Simulation summary

A (110)-oriented surface of tetragonal CaMg$_{4}$La$_{5}$ (P4/mmm, No. 123) (8.3 Å film) was studied in GGA-PBEsol, where its E$_{surf}$ equals 0.83 J/m².